Calculated properties

* SrCaCu2Ga2 (P-3m1): PBEsol atomic volume 21 Å³/atom
* Y2SiSe (P4/mmm): HSE06 atomic volume 24 Å³/atom
* CdAlSiN3 (P21), -3% biaxial strain in the (100) plane: PBEsol atomic volume 11 Å³/atom
* tetragonal SrAuSi3 (I4mm): LDA atomic volume 19 Å³/atom
* CaS3 (Aea2), -1.5% biaxial strain in the (001) plane: PBEsol atomic volume 21 Å³/atom
* rhombohedral Al2PSb (R3m), pressurized to 4 GPa: r2SCAN atomic volume 23 Å³/atom
* monoclinic HgZnSe2 (Cm), pressurized to 2 GPa: PET-MAD-S 1.6 (machine-learned potential) atomic volume 25 Å³/atom
* trigonal HfPbSe3Te (P3m1), (0001) biaxial strain, ε = +0.8%: HSE06+D3(BJ) atomic volume 26 Å³/atom